First-principles data

Q: What does LDA give for triclinic C₅₀H₄₈N₆Se₂ (P-1, triclinic)?
A: The theoretical bandgap energy is 0.85 eV.

Q: What does vdW-DF2 give for Pt5Ni (P4/mmm) (spins ferromagnetic)?
A: The theoretical bandgap energy is 0.00 eV.